detachment of N(CH3)2 from the Mo adatom of Mo(N(CH3)2)* on Mo(321), with N(CH3)2 remaining on the surface; rev-vdW-DF2; Mo-N bond length in the transition state (breaking bond): 2.53 angstrom; imaginary frequency of the transition state (magnitude, rigid slab): 134 cm-1; net adsorbate charge at the transition state from Bader analysis: -0.47 e; zero-point energy correction to the forward activation energy: -0.02 eV
reaction Mo(NH2)Cp2* → MoCp2* + NH2* on Mo/N-terminated β-Mo2N(001); rev-vdW-DF2; Mo-N bond length in the transition state (breaking bond): 2.69 angstrom; imaginary frequency of the transition state (magnitude, rigid slab): 269 cm-1; net adsorbate charge at the transition state from Bader analysis: -1.00 e; zero-point energy correction to the forward activation energy: -0.07 eV